DFT results

MgCrPd₆ (space group P4/mmm) | r²SCAN | G: 53.6 GPa | Young's modulus E: 144 GPa | lateral contraction ratio ν: 0.34 | ρ_calc: 9.92 g/cc | modulus of hydrostatic compression: 155 GPa | A_U: 1.3
CrFe₅Al₆ (space group Cmmm) | r²SCAN | cell volume per atom: 13.0 Å³/atom
HfIrZn₂ (space group Pmmn) | r²SCAN | elastic stiffness constant C44: 79.6 GPa | elastic stiffness constant C55: 48.8 GPa | elastic stiffness constant C66: 66.9 GPa
C6H11NO3 (space group P21) | r²SCAN+rVV10 | effective hole mass parallel to b: 22 m_0 | effective hole mass along a direction tilted 6° from the normal to the b–c plane: 25 m_0 | effective hole mass along a direction tilted 6° from the c axis: 38 m_0
Na₃Rh₂PuS₆ (space group C2/m) | r²SCAN | energy above the ground-state hull: 43 meV/atom | cohesive energy per atom: 4.15 eV per atom | ρ_calc: 5.13 g/cc | energy of formation including the spin-orbit interaction: -1.225 eV per atom
Cu₂VGe (space group P4/mmm) | r²SCAN | net magnetic moment μ: 0.00 μB per atom
La4CoAg3 (space group P4/mmm) | r²SCAN | N_5d(E_F) of La in states/(eV·La atom): 1.09 | N_4f(E_F) of La in states/(eV·La atom): 0.12 | N_3d(E_F) of Co in states/(eV·Co atom): 0.37 | N_4d(E_F) of Ag in states/(eV·Ag atom): 0.079
Na₂Pb₃ThS₆ (space group C2/m) | r²SCAN+rVV10 | average Na Bader charge: 0.86 e | average Pb Bader charge: 1.07 e | average Th Bader charge: 2.33 e | average S Bader charge: -1.21 e